DFT results

compound  space group  functional  result
BaV4F12  I4/mmm, no. 139  r²SCAN+U  nearest-neighbour V–F distance 1.99 Å; nearest-neighbour Ba–F distance 2.73 Å
Sc3RuIn  Fmmm, no. 69  r²SCAN  nearest-neighbour Sc–Ru distance 2.66 Å; shortest In–In distance 2.69 Å
EuFe2Cl8  P2/c, no. 13  r²SCAN+U+rVV10  nearest-neighbour Fe–Cl distance 2.21 Å; nearest-neighbour Eu–Cl distance 2.91 Å
Pb2SICl  P3m1  r²SCAN+rVV10  nearest-neighbour Pb–S distance 2.72 Å; nearest-neighbour Pb–Cl distance 2.85 Å; nearest-neighbour Pb–I distance 3.53 Å
Au2GeTe3  Imm2, no. 44  r²SCAN+rVV10  nearest-neighbour Ge–Te distance 2.62 Å; nearest-neighbour Au–Te distance 2.68 Å
CrTiVO6  P4_2nm, no. 102  r²SCAN+U  nearest-neighbour V–O distance 1.82 Å; nearest-neighbour Ti–O distance 1.89 Å; nearest-neighbour Cr–O distance 1.95 Å
C20H10Cl2N2O2  P-1, no. 2  r²SCAN+rVV10  nearest-neighbour H–N distance 1.02 Å; nearest-neighbour C–H distance 1.08 Å; nearest-neighbour C–O distance 1.25 Å; nearest-neighbour C–N distance 1.36 Å; shortest C–C distance 1.37 Å; nearest-neighbour C–Cl distance 1.74 Å
MnCu2Au6  C2/m, no. 12  r²SCAN  nearest-neighbour Mn–Au distance 2.68 Å; nearest-neighbour Cu–Au distance 2.74 Å